First-principles data

According to r²SCAN, a self-trapped electron in Ca4PdN2 (Cmcm) (remark: no self-trapped carrier was found) has a self-trapping energy of 0.00 eV.
According to r2SCAN+rVV10, a self-trapped electron in C16H12K2O6 (P2_1/c) (remark: the carrier may be free) has a self-trapping energy of 0.39 eV, a level position below the CBM of 0.92 eV, an energy cost of the lattice distortion of 0.53 eV and a hopping barrier of 0.39 eV.
At the r²SCAN level, a self-trapped hole in GaAlO3 (Pna2_1) shows a self-trapping energy of 1.29 eV, a height of the level above the top of the valence band of 2.80 eV, an energy cost of the lattice distortion of 1.51 eV and a hopping barrier of 0.44 eV.
According to r²SCAN, a self-trapped hole in Sr2Bi2O2Se3 (C2/m) (remark: no self-trapped carrier was found) has a self-trapping energy of 0.00 eV.
At the r²SCAN level, a self-trapped electron in β-diboron trioxide (Cmc2_1) shows a self-trapping energy of 2.28 eV, a level position below the CBM of 6.03 eV and an energy cost of the lattice distortion of 3.75 eV.
At the r²SCAN level, a self-trapped hole in CaAg2O4 (I4_1/a) (remark: no self-trapped carrier was found) shows a self-trapping energy of 0.00 eV.
At the r²SCAN level, a self-trapped hole in tetragonal barium tungsten oxide shows a self-trapping energy of 0.60 eV, a height of the level above the top of the valence band of 2.28 eV, an energy cost of the lattice distortion of 1.68 eV and a hopping barrier of 0.11 eV.
According to r²SCAN, a self-trapped hole in lanthanum(III) selenite (Pnma) has a self-trapping energy of 0.65 eV, a height of the level above the top of the valence band of 1.63 eV, an energy cost of the lattice distortion of 0.98 eV and a hopping barrier of 0.23 eV.